## ordered AuBr<sub>0.5</sub>I<sub>0.5</sub> [Amm2, orthorhombic]
PBE+D3(BJ) results
bulk modulus: 24 GPa

## SiGe7 [P3m1]
PET-MAD-S 1.6 (machine-learned potential) results
bulk modulus: 65 GPa

## In1 Pd1 Sn1 [P3m1, trigonal]
PET-OMat-S (machine-learned potential) results
bulk modulus: 64 GPa

## ordered Cd<sub>0.25</sub>Zn<sub>0.75</sub>S<sub>0.875</sub>Se<sub>0.125</sub> [Cm, monoclinic]
PET-MAD-S 1.6 (machine-learned potential) results
bulk modulus: 68 GPa